Crystal & Symmetry & Theory & Remark & Highest phonon wavenumber at q = 0 (without LO–TO splitting) [cm^-1] \\
\hline
Y2InN3 & P-3m1 & GGA-PBE & without LO-TO splitting & 548 \\